{"compound": "Hf₃Zr₂TiSn₂", "space_group": "Fmmm", "method": "DFT (PBEsol)", "polycrystalline P-wave velocity [km/s]": 4.100, "v_t (polycrystal) [km/s]": 2.018, "Debye temperature from elastic constants [K]": 246.2}
{"compound": "CdSiN₂", "space_group": "I-42d", "system": "(001)-plane biaxial strain: -1.2%", "method": "PET-MAD-S 1.6+D3(BJ) (machine-learned potential)", "mean atomic volume [Å³/atom]": 11.5}
{"compound": "Ga₄Al₂N₄SbP", "space_group": "Cm", "system": "(100)-plane biaxial strain: +3%", "method": "DFT (PBEsol)", "electronic DOS in a window of about ±0.4 eV centered on the Fermi energy [states/eV per atom]": 0.178, "strain-induced change in total energy [meV atom⁻¹]": 21.15, "mean in-plane normal stress in the tension-positive convention [GPa]": 7.591}
{"compound": "ZrScV₁₀", "space_group": "C2/m", "method": "r2SCAN meta-GGA", "formation enthalpy [eV atom⁻¹]": 0.18}